Calculated properties

Mg2Cd2ZnS5 (R3m)
functional: GGA-PBEsol
formation energy: -0.9 eV/atom

Sc5SiTe4 (I4/m)
functional: r2SCAN+SOC
remark: doubtful: it includes the strain energy of another functional's geometry
formation energy: -1.3 eV/atom

Fe4NiPt (No. 191), +2% isotropic strain within the (0001) plane
functional: GGA-PBEsol
density of states within about 0.2 eV of the Fermi level: 1.373 states/eV per atom
spin polarisation near the Fermi level: 20.92 %
largest spin moment on one atom: 2.025 μB
orbital moment of the most magnetic element: 0.061 μB
energy relative to the unstrained cell: 12.62 meV/atom
mean in-plane stress, positive in tension: 8.448 GPa

CaAgZnSi2 (F222), F222 order
functional: SCAN+rVV10
remark: doubtful: it includes the strain energy of another functional's geometry
formation energy: -0.3 eV/atom

Co3La4Zn (No. 25)
functional: GGA-PBEsol
magnetic moment: 0.1 μB/atom

HgSe2 (No. 225)
functional: WC
density of states within about 0.2 eV of the Fermi level: 0.842 states/eV per atom
mean Fermi velocity: 6.151 10⁵ m/s

GaMgZn2 (No. 51)
functional: MACE-MPA-0 (machine-learned potential)
lowest optical phonon at the zone centre (negative if imaginary): 61.13 cm⁻¹

ReCoIn (I4mm)
functional: MACE-MPA-0 (machine-learned potential)
elastic constant C44: 63.37 GPa
Poisson's ratio (Hill average): 0.318
longitudinal speed of sound in a polycrystal: 4.294 km/s
transverse speed of sound in a polycrystal: 2.219 km/s
elastic Debye temperature: 300.3 K

CuInS (No. 166)
functional: MACE-MPA-0 (machine-learned potential)
remark: without LO-TO splitting
highest zone-center phonon: 394 cm-1

Ti2Mn2Rh2AlGe (P-4m2)
functional: HSE
formation energy: -0.4 eV/atom

ordered Ta0.4Nb0.6 (No. 139), at the lattice parameters of Ta2Mo3
functional: HSEsol
calculated band gap: 0.0 eV

C2MgN2Se2 (No. 14)
functional: HSE06+D3(BJ)
formation energy: 0.0 eV/atom

Bi2P2TaTi3 (No. 156)
functional: GGA-PBEsol
volume: 18 Å³/atom

GeNb2P7Ta2 (No. 1)
functional: GGA-PBEsol
density of states within about 0.4 eV of the Fermi level: 0.309 states/eV per atom

Ag2S2Sr (No. 15)
functional: B1WC
calculated band gap: 1.8 eV

Fe3Ir (P63/mmc), +3% biaxial strain in the (0001) plane, other dimensions held
functional: r²SCAN
density of states within about 0.2 eV of the Fermi level: 1.327 states/eV per atom
mean in-plane stress, positive in tension: 19.99 GPa

SSiTe (No. 10)
functional: r2SCAN+rVV10
formation energy: -0.3 eV/atom

AgF3Li2 (No. 164), under 3 GPa pressure
functional: HSE
electron effective mass: 1.15 m_e

zirconium monosulfide (No. 129)
functional: LDA
formation energy: -1.7 eV/atom

Nb2Re2S5Te3 (P3m1)
functional: r2SCAN+D3(BJ)
volume: 21 Å³/atom

As4LaY3 (No. 65)
functional: PET-OMat-S (machine-learned potential)
formation energy: -1.5 eV/atom

yttrium titanium tantalum oxide (No. 163)
functional: LDA
volume: 12 Å³/atom

Fe2GaGeNi12 (No. 139)
functional: GGA-PBEsol
density of states within about 0.4 eV of the Fermi level: 0.791 states/eV per atom
spin polarisation near the Fermi level: -34.36 %
largest spin moment on one atom: 2.864 μB

C15 uranium dialuminide, [001] axis strained uniaxially by +3%
functional: GGA-PBEsol
density of states within about 0.2 eV of the Fermi level: 1.829 states/eV per atom
spin polarisation near the Fermi level: 39.83 %
largest spin moment on one atom: 2.044 μB
energy relative to the unstrained cell: 9.717 meV/atom
uniaxial stress, positive in tension: 5.398 GPa